Calculated properties

With PBE0-D3(BJ)/SMD//B3LYP-D4, we obtain for the aqueous cleavage of the Ge-N bond of Ge(OH)3-NHGeH3 (a cluster model of germanium oxynitride) by HCl (3 further explicit waters, etchant at 1 mol/L, its parts already together, associative path) (remark: this method missed its lab check) a ΔG of the reactant complex vs. separated reactants (25 °C) of -32.2 kJ mol⁻¹, a Gibbs free energy change at 25 °C from the separated reactants to transition state 1 (Ge-Cl bond-forming step) of -18.0 kJ mol⁻¹, a Gibbs free energy of the intermediate (adduct) relative to the separated reactants at 25 °C of -27.5 kJ mol⁻¹, a free energy of the second transition state (Ge–N bond breaking) relative to the isolated reactants at 25 °C of 10.3 kJ mol⁻¹ and a G(product complex) − G(separated reactants) at 25 °C of -33.4 kJ mol⁻¹.
Calculations on the aqueous cleavage of the Si-O bond of Si(OH)3-OSiH3 (a cluster model of SiO2) by HF2⁻ (4 further explicit waters, etchant at 1 mol/L, associative path) with ωB97M-V/C-PCM//B3LYP-D4 (remark: this method missed its lab check) yield a ΔG of the reactant complex vs. separated reactants (25 °C) of 15.3 kJ mol⁻¹, a ΔG_TS1 referenced to the separate reactants (Si–F bond making and H transfer, T = 25 °C) of 55.6 kJ mol⁻¹, a Gibbs free energy of the intermediate (adduct) relative to the separated reactants at 25 °C of 35.4 kJ mol⁻¹, a G_rel of transition state 2 (H transfer and Si–O bond rupture, 25 °C, zero at the isolated reactants) of 45.9 kJ mol⁻¹ and a G(product complex) − G(separated reactants) at 25 °C of 7.0 kJ mol⁻¹.
With ωB97M-V/C-PCM//B3LYP-D4, we obtain for Si-Ge bond breaking by F⁻(aq) in SiGe modeled as a SiH(GeH₃)(SiH₃)-GeH₃ cluster (3 further explicit waters, etchant at 1 mol/L, associative path) (remark: this method missed its lab check) a ΔG of the reactant complex vs. separated reactants (25 °C) of 45.1 kJ mol⁻¹, a Gibbs free energy change at 25 °C from the separated reactants to transition state 1 (Si-F bond-forming step) of 47.7 kJ mol⁻¹, a ΔG(INT1, adduct) at 25 °C relative to separated reactants of 42.7 kJ mol⁻¹, a Gibbs free energy of the second intermediate (bond cleaved, new group on the central atom) relative to the separated reactants at 25 °C of 68.5 kJ mol⁻¹, a ΔG‡ of TS3 for Si–O formation with H transfer at 25 °C, measured from the separated reactants of 85.6 kJ mol⁻¹ and a G(product complex) − G(separated reactants) at 25 °C of -14.5 kJ mol⁻¹.
Calculations on the aqueous cleavage of the Si-O bond of SiF-O at a corner of the cage Si4O6, whose other corners bear H (a cluster model of SiO2) by H3PO4 (3 further explicit waters, etchant at 1 mol/L, associative path) with ωB97M-V/C-PCM//B3LYP-D4 (remark: this method missed its lab check) yield a ΔG of the reactant complex vs. separated reactants (25 °C) of 24.8 kJ mol⁻¹, a Gibbs free energy change at 25 °C from the separated reactants to transition state 1 (Si-O bond-forming step) of 31.5 kJ mol⁻¹, a ΔG(INT1, adduct) at 25 °C relative to separated reactants of 34.6 kJ mol⁻¹, a free energy of the second transition state (formation of the Si–O bond) relative to the isolated reactants at 25 °C of 39.8 kJ mol⁻¹, a free energy of intermediate 2 (an adduct) with respect to the isolated reactants at 25 °C of 12.7 kJ mol⁻¹ and a free energy of adduct intermediate IM3 with respect to the isolated reactants at 25 °C of 25.5 kJ mol⁻¹.